- Si(110), with one H on each top Si atom, etch step (*Si)(*SiH)2Si(OH) + H2O(g) + H2O(g) → (*SiH)2Si(OH)2 + *SiH + H2O(g) (H2O breaking the Si-Si back bond, with a second H2O as the proton's relay), 1.25 nm² cell: HSE06-D3(BJ)//r²SCAN+rVV10 with a ωB97M-V cluster correction (remark: not checked against measurements) ΔE_ads of the co-adsorbed reactant pair (negative if favorable) -0.74 eV, ΔE_rxn with reactants and products at infinite separation -0.54 eV, adsorbed product complex energy with respect to the isolated reactants -0.96 eV, desorption energy E_des of the volatile product 0.42 eV
- a-SiO2 with 4.1 Si-CH3 groups/nm², etch step (*O)3Si(CH3) + HF(g) + H2O(g) → (*O)2SiF(CH3) + *OH + H2O(g) (HF breaking the Si-O back bond, with H2O as the proton's relay), at the Si that starts bonded to O at 1.61, O at 1.64, O at 1.66 and C at 1.84 Å, whose 1.66 Å bond breaks, 1.45 nm² cell: rev-vdW-DF2//r²SCAN+rVV10 (remark: not checked against measurements; one patch of a glass that a learned potential made; one site of one small amorphous model) ΔE_ads of the co-adsorbed reactant pair (negative if favorable) -1.08 eV, reaction energy from separated reactants to separated products at the most favorable site found -1.82 eV
- β-Si3N4(0001) surface with 6.0 NH2 groups and 6.0 NH groups per nm², etch step (*N)2(*NH)Si(CH3) + HF(g) + H2O(g) → (*N)2(*NH)SiF + CH4(g) + H2O(g) (HF replacing CH3, with H2O as the proton's relay), 1.50 nm² cell: HSE06-D3(BJ)//r²SCAN+rVV10 (remark: not checked against measurements) ΔE_ads of the co-adsorbed reactant pair (negative if favorable) -1.24 eV, ΔE_rxn with reactants and products at infinite separation -1.67 eV, adsorbed product complex energy with respect to the isolated reactants -2.11 eV, energy cost of releasing both volatile products from the surface into the gas phase 0.44 eV
- Si0.5Ge0.5(100) with coadsorbed OH (on every dimer Si) and H (on every dimer Ge) in an alternating-side pattern along the row, etch step (*Ge)(*GeH)(*Si)Si(OH) + H2O(g) + H2O(g) → (*Ge)(*GeH)Si(OH)2 + *SiH + H2O(g) (H2O breaking the Si-Si back bond, with a second H2O as the proton's relay), at the Si that starts bonded to O at 1.66, Si at 2.36, Ge at 2.40 and Ge at 2.47 Å, whose 2.36 Å bond breaks, 1.22 nm² cell: RPBE//r²SCAN+rVV10 (remark: not checked against measurements; one random arrangement of the alloy) ΔE_ads of the co-adsorbed reactant pair (negative if favorable) -0.60 eV, ΔE_rxn with reactants and products at infinite separation 0.00 eV, reaction energy from separated reactants to separated products at the most favorable site found -0.10 eV, adsorbed product complex energy with respect to the isolated reactants 0.01 eV, desorption energy E_des of the volatile product -0.01 eV
- hydroxylated monoclinic HfO2(001), with 7.6 bridging OH per nm², etch step *Hf + *OH + HF(g) + H2O(g) → *Hf-F + H2O(g) + H2O(g) (HF turning OH into H2O, with H2O as the proton's relay), 1.06 nm² cell: RPBE//r²SCAN+rVV10 (remark: not checked against measurements) pre-reaction coadsorption energy of both molecules, negative when bound -0.52 eV, ΔE (separated reactants → separated products) -0.28 eV, final-state energy before desorption, relative to the separated reactants -0.89 eV